Computed values

crystal & space group & case & functional & result & observed \\
\hline
SbInTe$_2$ & R$\bar{3}$m, No. 166 & - & r2SCAN meta-GGA & formation energy -0.20 eV/atom & - \\
magnesium orthosilicate & P$\bar{3}$m1, No. 164 & uniaxially strained by +2.4% along [11$\bar{2}$0] & r2SCAN meta-GGA & lowest optical phonon at the zone centre (negative if imaginary) 155.0 cm⁻¹; mean electronic relative permittivity 2.705; long-wavelength refractive index (mean over directions) 1.645 & unstrained Mg2SiO4 (forsterite): refractive index 1.67 (at 589 nm, single value for birefringent crystal) \\
lanthanum sesquisulfide & Fddd, No. 70 & - & DFT (PBEsol) & lowest optical phonon at the zone centre (negative if imaginary) 28.79 cm⁻¹; mean electronic relative permittivity 5.578; long-wavelength refractive index (mean over directions) 2.362 & La2S3 (γ, Th3P4-defect structure, I-43d): electronic permittivity 7, refractive index 2.8 (at 550 nm) \\
HfSn$_4$S$_6$Se$_4$ & P3m1, No. 156 & under biaxial strain of +1.5% in the (0001) plane, other dimensions fixed & r²SCAN+D3(BJ) & lowest optical phonon at the zone centre (negative if imaginary) 12.27 cm⁻¹ & - \\
platinum zinc silicide (Pt$_2$Zn$_2$Si) & P$\bar{3}$m1, No. 164 & in the Pt$_2$Zn$_2$Ge lattice & r²SCAN+SOC & density of states within about 0.2 eV of the Fermi level 0.320 states/eV per atom & - \\
rock-salt hafnium nitride & - & uniaxially strained by +2.4% along [111] & DFT (PBEsol) & density of states within about 0.2 eV of the Fermi level 0.299 states/eV per atom; mean Fermi velocity 10.78 10⁵ m/s; energy relative to the unstrained cell 6.658 meV/atom; uniaxial stress, positive in tension 7.755 GPa & - \\
LuGeNO$_2$ & Imma, No. 74 & in the LaGeNO$_2$ lattice & DFT-LDA & calculated smallest direct gap 0.746 eV & - \\
TiPtS$_3$Se & P3m1, No. 156 & biaxial ε$_∥$ = -1.6%, (0001) plane & HSE06+D3(BJ) & calculated smallest direct gap 0.983 eV & - \\